First-principles data

Q: What does DFT-PBEsol give for Ti self-diffusion in bulk hcp Ti (remark: the same calculation in r2SCAN missed its lab check; not relaxed in its magnetic state)?
A: The migration barrier of the Ti vacancy is 0.53 eV.